When ordered MgBiAs0.5P0.5 in C2 is calculated with PBEsol (remark: doubtful: the cell and its end members may not have kept one structure), the mixing energy relative to Mg2AsP3 and Mg2Bi3As in the C2 structure is 22.37 meV per atom.